First-principles data

1. MgNi4P2 (11-20) surface (space group R-3m, #166), 3.8 Å thick: DFT-LDA (remark: doubtful: it includes the strain energy of another functional's geometry) surface energy per unit area 1.75 J/m²
2. Cs2TeCl4Br2 (100) surface (space group I4/mmm, #139), 7.5 Å thick: DFT (r2SCAN) surface energy per unit area 0.10 J/m²
3. Rb2PdF3Cl (110) surface (space group Amm2, #38), 3.5 Å thick: hybrid DFT (HSE06) surface energy per unit area 0.12 J/m²
4. CrRh2 (0001) surface (space group P6_3/mmc, #194), 6.4 Å thick: SCAN+rVV10 (remark: doubtful: it includes the strain energy of another functional's geometry) surface energy per unit area 1.81 J/m²
5. CdNiF4 (100) surface (space group Cmmm, #65), 10.4 Å thick: PBEsol+U (remark: doubtful: it includes the strain energy of another functional's geometry) surface energy per unit area 0.64 J/m²
6. MgMnZn6 (space group Amm2), (010) surface, 12.4 Å film: hybrid DFT (HSE06) (remark: doubtful: it includes the strain energy of another functional's geometry) surface energy per unit area 0.91 J/m²
7. YAlCO (11-20) surface (space group R-3m, #166), 5.2 Å thick: MACE-MPA-0 (machine-learned potential) surface energy per unit area 1.60 J/m²
8. La2Pd6Sn (space group P-3m1), (10-11) surface, 3.9 Å film: DFT (PBEsol) surface energy per unit area 1.21 J/m²
9. L12 ScRh3 (311) surface, 7.0 Å thick: PET-OMAD-S (machine-learned potential) surface energy per unit area 2.21 J/m²
10. Ca4PdAg (101) surface (space group P4/mcc, #124), 9.5 Å thick: hybrid DFT (HSE06) (remark: doubtful: it includes the strain energy of another functional's geometry) surface energy per unit area 0.53 J/m²
11. Mg4Pd2Ag3 (10-10) surface (space group P-3m1, #164), 3.9 Å thick: DFT (PBEsol) surface energy per unit area 1.20 J/m²
12. La8AgCu2 (010) surface (space group C2/m, #12), 7.7 Å thick: hybrid DFT (HSE06) (remark: doubtful: it includes the strain energy of another functional's geometry) surface energy per unit area 0.79 J/m²
13. Ir2Sn3 (110) surface (space group C2/c, #15), 10.3 Å thick: TM (remark: doubtful: it includes the strain energy of another functional's geometry) surface energy per unit area 1.42 J/m²
14. AuCu (110) surface (space group Pm-3m, #221), 6.5 Å thick: r²SCAN+SOC surface energy per unit area 1.19 J/m²
15. K2W2O7 (space group P21/c), (010) surface, 20.6 Å film: DFT-LDA surface energy per unit area 0.31 J/m²
16. Pd8CuGe2 (space group Immm), (001) surface, 17.2 Å film: SOGGA (remark: doubtful: it includes the strain energy of another functional's geometry) surface energy per unit area 1.83 J/m²
17. Cd3Se2Te (010) surface (space group Cc, #9), 7.6 Å thick: hybrid DFT (HSE06) surface energy per unit area 0.24 J/m²
18. LaScCu4 (space group P6/mmm), (10-10) surface, 3.7 Å film: r²SCAN+rVV10 surface energy per unit area 1.76 J/m²
19. Co4InO8 (001) surface (space group F-43m, #216), 4.1 Å thick: DFT (PBEsol) surface energy per unit area 0.85 J/m²
20. Sc3CuAl2 (101) surface (space group P4/mmm, #123), 12.3 Å thick: hybrid DFT (HSE06) (remark: doubtful: it includes the strain energy of another functional's geometry) surface energy per unit area 1.64 J/m²
21. Ta3MoN4 (110) surface (space group P2/m, #10), 12.5 Å thick: HISS (remark: doubtful: it includes the strain energy of another functional's geometry) surface energy per unit area 2.58 J/m²
22. GaAl3P2As2 (11-20) surface (space group P3m1, #156), 5.9 Å thick: DFT (PBEsol) surface energy per unit area 0.83 J/m²
23. Pt2CuIn4 (10-11) surface (space group R-3m, #166), 3.7 Å thick: PET-OMAD-S (machine-learned potential) surface energy per unit area 0.81 J/m²
24. Fe4CoPd2Ni (110) surface (space group P4mm, #99), 9.4 Å thick: DFT (PBEsol) surface energy per unit area 2.34 J/m²
25. BaCuSi (001) surface (space group P2_13, #198), 6.5 Å thick: HISS (remark: doubtful: it includes the strain energy of another functional's geometry) surface energy per unit area 0.69 J/m²
26. MoCoGa (space group I4mm), (110) surface, 13.7 Å film: DFT (r2SCAN) surface energy per unit area 2.07 J/m²
27. TiTaCo2 (110) surface (space group P4/mmm, #123), 8.0 Å thick: EAM (force field) surface energy per unit area 1.92 J/m²
28. NbPd2 (100) surface (space group I4/mmm, #139), 5.0 Å thick: DFT (r2SCAN) surface energy per unit area 2.31 J/m²
29. InAl4P5 (space group I-4), (100) surface, 17.5 Å film: DFT (r2SCAN) surface energy per unit area 1.72 J/m²
30. Ag4Cu (space group Cmcm), (100) surface, 4.0 Å film: DFT (r2SCAN) surface energy per unit area 1.10 J/m²
31. Ti4W (010) surface (space group P2_1/m, #11), 9.1 Å thick: HISS (remark: doubtful: it includes the strain energy of another functional's geometry) surface energy per unit area 2.39 J/m²
32. Pt4Pd3 (010) surface (space group Immm, #71), 5.9 Å thick: DFT-LDA (remark: doubtful: it includes the strain energy of another functional's geometry) surface energy per unit area 2.51 J/m²